Relaxed structures from a DFT study of interstitial Al at the Si core of the 90° Shockley partial in SiC (F-43m)

They can include metastable forms and reference structures, such as a clean host or a free molecule. Learned potentials proposed many of the starting structures, and made any amorphous part.

The defect in the dipole's cell (AlC288Si288, charge -1), relaxed in r2SCAN:
577
Lattice="15.0888 -15.1411 0.0158 16.9147 15.1411 -0.0209 0 0 12.3218" pbc="T T T"
C 12.052 -10.411 0.011
Si 13.834 -9.774 0.01
C 8.432 -7.89 0.019
C 13.822 -7.879 0.011
Si 15.607 -7.252 0.008
Si 10.232 -7.23 0.011
C 15.651 -5.361 0.01
C 20.928 -5.385 0.005
C 10.254 -5.315 0.013
Si 22.698 -4.789 0.021
Si 6.545 -4.713 0.01
Si 12.092 -4.696 0.029
Si 17.44 -4.733 0.005
C 22.756 -2.903 0.023
C 27.833 -2.915 0.005
C 17.564 -2.843 0
C 2.592 -0.309 0.018
C 14.364 -0.291 -0.003
C 16.308 2.224 -0.006
C 27.266 2.16 0.004
Si 29.04 2.834 -0.008
C 18.156 4.736 -0.002
C 23.546 4.677 0.028
C 12.875 4.784 0.001
Si 25.349 5.332 0.004
Si 14.634 5.39 0
Si 19.947 5.351 0.003
C 9.334 7.244 -0.008
C 19.947 7.246 0
C 14.628 7.264 0.002
Si 11.096 7.853 0.016
Si 16.389 7.891 -0.003
Si 21.732 7.876 0.007
C 11.072 9.716 0.044
C 16.34 9.776 -0.008
C 21.68 9.772 -0.008
Si 12.816 10.357 0.003
Si 18.1 10.407 -0.012
Si 10.956 0.503 0.144
Si 23.547 2.756 0.063
Si 24.522 -2.324 0.168
C 25.056 -0.5 0.603
Si 8.836 0.558 1.052
C 26.587 -0.492 1.314
C 8.765 -3 1.432
Si 9.846 -1.613 1.443
C 8.437 2.349 1.435
C 13.046 -12.933 1.545
Si 14.808 -12.293 1.547
C 14.735 -10.404 1.548
C 20.028 -10.374 1.529
Si 16.503 -9.771 1.546
C 16.49 -7.883 1.547
C 21.773 -7.887 1.535
Si 18.261 -7.253 1.544
Si 23.542 -7.297 1.547
C 7.446 -5.401 1.548
C 18.296 -5.37 1.546
Si 20.07 -4.756 1.546
Si 9.242 -4.733 1.526
C 20.161 -2.871 1.541
C 3.737 -2.828 1.54
Si 16.737 -2.197 1.543
C 22.181 -0.383 1.489
C 16.976 -0.31 1.527
Si 18.788 0.313 1.498
Si 30.164 0.314 1.508
C 3.251 2.225 1.527
C 18.975 2.199 1.528
C 13.72 2.295 1.538
Si 20.801 2.8 1.533
Si 4.977 2.895 1.509
Si 15.474 2.889 1.538
Si 10.207 2.953 1.499
C 20.838 4.696 1.542
C 26.242 4.667 1.539
C 10.219 4.804 1.528
C 15.514 4.764 1.54
Si 6.695 5.394 1.502
Si 11.988 5.389 1.538
Si 17.283 5.379 1.539
C 22.628 7.212 1.55
C 17.279 7.264 1.539
Si 13.739 7.877 1.544
Si 19.054 7.887 1.539
C 13.699 9.752 1.546
C 19.002 9.779 1.533
Si 15.445 10.397 1.534
Si 20.774 10.416 1.531
C 15.348 12.282 1.521
Si 17.083 12.93 1.518
C 16.872 14.822 1.513
Si 11.128 -9.797 1.553
C 11.127 -7.882 1.551
Si 7.495 -7.275 1.558
Si 12.927 -7.247 1.554
C 23.538 -5.448 1.557
C 12.977 -5.347 1.559
Si 25.285 -4.839 1.623
Si 14.785 -4.722 1.553
C 14.933 -2.827 1.557
Si 21.932 -2.273 1.554
Si 26.958 -2.328 1.553
Si 5.505 -2.177 1.551
Si 11.898 -2.005 1.621
C 5.3 -0.272 1.585
C 11.963 -0.117 1.609
Si 3.46 0.336 1.553
Si 13.654 0.431 1.566
Si 26.268 2.731 1.551
Si 22.64 5.312 1.567
C 11.981 7.25 1.553
C 25.259 -2.995 1.712
C 24.387 2.107 1.656
Si 23.926 0.233 1.868
C 9.215 -0.29 2.736
C 29.268 -0.334 3.007
Si 21.355 0.268 3.02
Si 27.397 0.267 2.962
C 11.044 2.289 3.045
Si 7.582 2.933 2.99
C 7.578 4.792 3.038
C 15.707 -12.926 3.085
Si 17.458 -12.289 3.086
C 12.047 -10.419 3.089
C 17.391 -10.404 3.084
Si 13.831 -9.778 3.088
Si 19.147 -9.766 3.077
C 8.433 -7.89 3.096
C 13.822 -7.883 3.091
C 19.13 -7.892 3.082
Si 15.606 -7.254 3.089
Si 20.893 -7.28 3.078
Si 10.232 -7.22 3.088
C 15.652 -5.362 3.093
C 20.904 -5.421 3.085
C 10.253 -5.288 3.074
Si 22.668 -4.849 3.091
Si 6.562 -4.688 3.089
Si 12.102 -4.695 3.097
Si 17.439 -4.733 3.088
C 22.679 -3.022 3.089
C 27.836 -2.902 3.1
C 6.361 -2.767 3.123
C 17.562 -2.845 3.089
Si 2.82 -2.207 3.088
Si 14.154 -2.188 3.149
Si 19.346 -2.223 3.081
C 2.603 -0.312 3.08
C 14.379 -0.294 3.127
C 19.567 -0.335 3.06
Si 0.809 0.322 3.066
Si 16.161 0.332 3.098
Si 10.957 0.424 3.068
C 16.314 2.222 3.08
C 21.667 2.155 3.097
C 27.241 2.165 3.064
C 5.83 2.322 3.055
Si 18.105 2.844 3.075
Si 29.028 2.824 3.059
Si 12.82 2.885 3.067
C 18.159 4.734 3.078
C 23.544 4.677 3.129
C 12.854 4.757 3.08
Si 25.35 5.329 3.088
Si 9.339 5.394 3.066
Si 14.623 5.376 3.079
Si 19.951 5.35 3.082
C 9.332 7.249 3.079
C 19.95 7.248 3.08
C 14.62 7.253 3.083
Si 11.099 7.847 3.099
Si 16.384 7.885 3.079
Si 21.737 7.88 3.084
C 11.081 9.699 3.127
C 16.336 9.77 3.076
C 21.691 9.785 3.077
Si 12.814 10.359 3.092
Si 18.096 10.403 3.073
C 17.985 12.292 3.063
Si 14.45 12.918 3.053
C 12.361 -2.815 3.2
Al 8.272 -2.299 3.166
Si 6.018 0.459 3.178
Si 23.537 2.757 3.186
Si 24.358 -2.349 3.265
C 23.851 -0.515 3.729
Si 8.16 0.427 4.167
C 22.316 -0.504 4.406
C 26.731 -0.379 4.546
C 8.459 2.267 4.505
C 13.032 -12.936 4.62
Si 14.802 -12.299 4.625
C 14.73 -10.408 4.628
C 20.029 -10.376 4.621
Si 11.146 -9.776 4.631
Si 16.5 -9.775 4.625
C 11.136 -7.871 4.628
C 16.487 -7.888 4.628
C 21.774 -7.889 4.618
Si 18.257 -7.258 4.622
Si 23.541 -7.289 4.634
Si 7.534 -7.23 4.635
Si 12.933 -7.245 4.634
C 12.978 -5.353 4.639
C 18.291 -5.378 4.627
C 23.54 -5.433 4.643
C 7.528 -5.304 4.628
Si 20.064 -4.77 4.624
Si 9.365 -4.66 4.637
Si 14.788 -4.727 4.639
C 20.149 -2.895 4.624
C 3.72 -2.846 4.647
Si 21.915 -2.33 4.613
Si 26.952 -2.272 4.63
Si 5.472 -2.181 4.642
Si 16.75 -2.202 4.646
C 16.98 -0.315 4.636
Si 3.411 0.33 4.633
Si 13.469 0.346 4.643
Si 18.77 0.317 4.61
Si 30.142 0.311 4.567
C 3.25 2.225 4.612
C 13.65 2.23 4.615
C 18.965 2.206 4.62
Si 20.785 2.82 4.623
Si 26.338 2.81 4.637
Si 4.982 2.892 4.605
Si 10.203 2.901 4.584
Si 15.436 2.851 4.615
C 15.493 4.738 4.619
C 20.84 4.718 4.627
C 26.277 4.711 4.623
C 10.212 4.766 4.603
Si 22.646 5.34 4.649
Si 6.698 5.389 4.585
Si 11.981 5.372 4.622
Si 17.272 5.364 4.618
C 11.977 7.237 4.636
C 17.273 7.252 4.62
C 22.652 7.254 4.63
Si 13.736 7.868 4.625
Si 19.051 7.879 4.62
C 13.7 9.742 4.627
C 19 9.77 4.615
Si 15.443 10.396 4.615
Si 20.772 10.408 4.618
C 15.346 12.286 4.601
Si 17.083 12.931 4.601
C 16.872 14.824 4.579
Si 25.293 -4.829 4.682
C 25.273 -2.977 4.738
C 9.434 -2.767 4.685
C 14.966 -2.84 4.673
Si 11.31 -2.154 4.657
C 5.157 -0.295 4.658
C 11.594 -0.258 4.678
C 24.559 2.141 4.741
Si 24.989 0.26 4.953
C 7.843 -0.306 5.925
Si 8.332 -2.165 6.111
C 19.658 -0.339 6.108
C 29.35 -0.338 6.122
Si 6.058 0.342 6.147
Si 21.528 0.259 6.051
Si 27.562 0.266 6.08
C 5.878 2.241 6.127
C 21.699 2.158 6.139
C 11.077 2.345 6.144
Si 7.599 2.9 6.074
C 7.582 4.766 6.111
Si 9.341 5.379 6.141
Si 14.452 12.909 6.141
C 15.702 -12.926 6.165
Si 17.455 -12.289 6.163
C 12.051 -10.412 6.172
C 17.391 -10.4 6.163
Si 13.833 -9.775 6.172
Si 19.147 -9.751 6.154
C 8.437 -7.88 6.179
C 13.822 -7.882 6.175
C 19.135 -7.876 6.16
Si 15.607 -7.255 6.172
Si 20.904 -7.262 6.158
Si 10.239 -7.239 6.173
C 15.653 -5.366 6.179
C 20.928 -5.387 6.166
C 10.271 -5.339 6.167
Si 22.698 -4.791 6.182
Si 6.585 -4.697 6.17
Si 12.089 -4.711 6.175
Si 17.441 -4.736 6.171
C 22.757 -2.905 6.184
C 27.831 -2.917 6.166
C 6.502 -2.81 6.162
C 12.211 -2.816 6.181
C 17.574 -2.848 6.18
Si 2.826 -2.203 6.177
Si 14.054 -2.195 6.18
Si 19.361 -2.223 6.161
C 2.598 -0.311 6.18
C 14.311 -0.309 6.169
Si 0.798 0.322 6.157
Si 16.111 0.325 6.156
C 16.288 2.214 6.159
C 27.265 2.16 6.166
Si 18.088 2.844 6.156
Si 23.548 2.759 6.227
Si 29.039 2.834 6.153
Si 12.829 2.898 6.156
C 18.153 4.734 6.161
C 23.549 4.683 6.19
C 12.865 4.765 6.163
Si 25.35 5.337 6.166
Si 14.625 5.378 6.161
Si 19.948 5.355 6.165
C 9.333 7.236 6.154
C 14.624 7.255 6.165
C 19.955 7.251 6.162
Si 11.095 7.849 6.178
Si 16.386 7.886 6.16
Si 21.745 7.887 6.167
C 11.071 9.712 6.206
C 16.34 9.772 6.157
C 21.709 9.786 6.156
Si 12.813 10.355 6.165
Si 18.101 10.407 6.155
C 17.988 12.296 6.151
Si 24.523 -2.324 6.328
Si 10.928 0.496 6.291
C 25.056 -0.5 6.764
Si 8.824 0.487 7.31
C 26.587 -0.493 7.475
C 9.407 -2.738 7.638
C 8.453 2.304 7.609
C 13.046 -12.933 7.705
Si 14.808 -12.293 7.707
C 14.734 -10.404 7.709
C 20.029 -10.374 7.68
Si 11.129 -9.799 7.716
Si 16.503 -9.773 7.705
C 11.128 -7.887 7.716
C 16.491 -7.887 7.708
C 21.774 -7.893 7.691
Si 18.261 -7.256 7.703
Si 23.541 -7.299 7.707
Si 7.539 -7.226 7.722
Si 12.926 -7.247 7.717
C 18.299 -5.375 7.708
C 23.537 -5.45 7.718
C 7.538 -5.296 7.711
C 12.966 -5.346 7.724
Si 20.072 -4.758 7.707
Si 9.363 -4.663 7.684
Si 14.773 -4.727 7.717
C 20.169 -2.874 7.704
C 3.795 -2.814 7.71
C 14.894 -2.834 7.723
Si 21.937 -2.274 7.716
Si 26.957 -2.329 7.714
Si 5.591 -2.151 7.72
Si 11.343 -2.151 7.709
Si 16.714 -2.204 7.708
C 22.185 -0.383 7.651
C 5.326 -0.262 7.745
C 16.954 -0.317 7.69
Si 3.471 0.338 7.707
Si 13.51 0.33 7.724
Si 18.777 0.311 7.66
Si 30.163 0.315 7.667
C 3.257 2.226 7.683
C 13.654 2.223 7.7
C 18.97 2.2 7.689
Si 26.269 2.733 7.713
Si 20.802 2.806 7.694
Si 4.983 2.895 7.661
Si 10.202 2.939 7.678
Si 15.43 2.851 7.701
C 15.493 4.738 7.701
C 20.846 4.71 7.703
C 26.242 4.67 7.701
C 10.216 4.79 7.693
Si 22.653 5.333 7.728
Si 6.697 5.387 7.655
Si 11.984 5.378 7.702
Si 17.272 5.368 7.7
C 11.979 7.241 7.715
C 17.279 7.259 7.7
C 22.659 7.254 7.711
Si 13.736 7.872 7.706
Si 19.06 7.891 7.7
C 13.697 9.748 7.707
C 19.02 9.786 7.694
Si 15.442 10.395 7.695
Si 20.801 10.431 7.694
C 15.342 12.28 7.682
Si 17.075 12.93 7.681
C 16.87 14.823 7.671
Si 25.284 -4.84 7.784
C 11.766 -0.296 7.753
C 24.388 2.109 7.817
C 25.258 -2.996 7.873
Si 23.928 0.234 8.03
C 9.097 -0.278 9.052
Si 27.397 0.267 9.122
C 15.707 -12.925 9.243
Si 17.459 -12.288 9.243
C 17.392 -10.404 9.242
Si 13.831 -9.778 9.25
Si 19.148 -9.765 9.233
C 19.13 -7.892 9.24
Si 15.607 -7.256 9.249
Si 20.894 -7.28 9.235
C 20.905 -5.422 9.244
C 10.251 -5.303 9.249
Si 17.438 -4.738 9.246
C 17.562 -2.85 9.239
C 6.612 -2.671 9.248
Si 2.825 -2.201 9.233
Si 19.345 -2.226 9.236
Si 8.597 -2.11 9.199
C 2.602 -0.307 9.23
C 19.567 -0.336 9.214
C 29.267 -0.334 9.167
Si 0.808 0.324 9.221
Si 16.122 0.326 9.247
Si 21.354 0.269 9.178
C 11.02 2.24 9.215
C 16.297 2.215 9.237
C 27.241 2.165 9.224
C 5.817 2.35 9.215
Si 18.095 2.842 9.233
Si 29.029 2.823 9.22
Si 7.578 2.939 9.161
Si 12.794 2.855 9.237
C 12.844 4.737 9.242
C 18.159 4.736 9.238
C 7.577 4.795 9.191
Si 25.351 5.334 9.248
Si 9.339 5.395 9.228
Si 14.615 5.364 9.241
Si 19.955 5.359 9.242
C 9.332 7.25 9.238
C 14.618 7.245 9.243
C 19.966 7.264 9.24
Si 16.383 7.882 9.239
Si 21.761 7.907 9.246
C 16.338 9.769 9.234
C 21.741 9.829 9.236
Si 18.1 10.406 9.23
C 17.988 12.295 9.214
Si 14.446 12.918 9.213
C 12.048 -10.42 9.252
C 8.436 -7.881 9.261
C 13.821 -7.883 9.254
Si 10.232 -7.224 9.253
C 15.651 -5.367 9.251
Si 22.669 -4.849 9.251
Si 12.073 -4.694 9.267
Si 6.636 -4.633 9.258
C 22.682 -3.023 9.251
C 27.834 -2.903 9.261
C 12.161 -2.795 9.292
Si 14.033 -2.186 9.264
C 14.316 -0.302 9.275
Si 10.874 0.349 9.26
Si 6.001 0.494 9.349
C 21.667 2.157 9.256
Si 23.537 2.76 9.345
C 23.546 4.683 9.289
Si 11.099 7.846 9.26
C 11.08 9.698 9.287
Si 12.813 10.358 9.253
Si 24.359 -2.349 9.426
C 23.852 -0.515 9.89
Si 8.085 0.511 10.391
C 22.316 -0.503 10.564
C 26.731 -0.379 10.707
Si 30.143 0.312 10.727
C 8.437 2.322 10.698
Si 6.694 5.399 10.742
C 16.873 14.826 10.736
C 13.033 -12.936 10.781
Si 14.803 -12.298 10.784
C 14.731 -10.408 10.789
C 20.024 -10.364 10.781
Si 11.146 -9.775 10.793
Si 16.502 -9.775 10.785
C 11.135 -7.869 10.792
C 16.488 -7.888 10.788
C 21.773 -7.881 10.775
Si 18.259 -7.259 10.782
Si 23.542 -7.286 10.794
Si 7.532 -7.229 10.804
Si 12.93 -7.239 10.794
C 18.292 -5.379 10.786
C 23.54 -5.431 10.804
C 7.526 -5.303 10.801
C 12.969 -5.342 10.8
Si 20.064 -4.771 10.783
Si 25.294 -4.827 10.842
Si 9.343 -4.655 10.8
Si 14.781 -4.725 10.791
C 20.148 -2.896 10.781
C 3.734 -2.836 10.758
C 14.939 -2.836 10.772
C 9.364 -2.743 10.798
Si 21.915 -2.33 10.771
Si 26.952 -2.271 10.791
Si 5.488 -2.151 10.755
Si 16.735 -2.201 10.775
C 5.133 -0.278 10.812
C 16.975 -0.315 10.774
Si 3.396 0.336 10.79
Si 18.767 0.317 10.759
Si 13.464 0.35 10.812
C 3.24 2.23 10.772
C 13.656 2.232 10.779
C 18.964 2.207 10.774
Si 20.785 2.82 10.78
Si 26.339 2.81 10.797
Si 4.967 2.909 10.767
Si 10.202 2.903 10.755
Si 15.437 2.852 10.777
C 15.495 4.74 10.78
C 20.84 4.719 10.787
C 26.278 4.711 10.782
C 10.212 4.771 10.763
Si 22.646 5.342 10.81
Si 11.98 5.373 10.784
Si 17.274 5.367 10.778
C 11.979 7.239 10.795
C 17.277 7.255 10.778
C 22.652 7.257 10.792
Si 13.737 7.87 10.785
Si 19.054 7.884 10.779
C 13.701 9.743 10.785
C 19.006 9.776 10.769
Si 15.444 10.397 10.773
Si 20.78 10.419 10.769
C 15.346 12.287 10.757
Si 17.082 12.932 10.754
C 25.274 -2.975 10.899
Si 11.283 -2.129 10.874
C 11.606 -0.252 10.863
C 24.559 2.141 10.9
Si 24.989 0.26 11.113
C 7.763 -0.26 12.086
Si 8.128 -2.174 12.208
Si 21.527 0.259 12.208
Si 27.563 0.266 12.241
Si 7.571 2.944 12.242
C 15.7 -12.926 12.327
Si 17.451 -12.287 12.327
C 17.391 -10.399 12.327
Si 19.146 -9.749 12.319
C 19.136 -7.874 12.324
Si 20.905 -7.26 12.32
C 6.358 -2.82 12.268
C 12.321 -2.809 12.316
Si 2.823 -2.202 12.317
Si 14.126 -2.183 12.306
Si 19.356 -2.221 12.313
C 19.656 -0.338 12.261
C 29.353 -0.337 12.283
Si 0.795 0.322 12.318
Si 16.143 0.335 12.305
Si 6.015 0.372 12.311
C 21.698 2.155 12.297
C 5.851 2.266 12.291
C 11.105 2.367 12.298
Si 18.098 2.847 12.313
Si 12.849 2.921 12.315
C 7.571 4.798 12.274
Si 9.339 5.389 12.3
C 17.987 12.296 12.297
Si 14.456 12.909 12.301
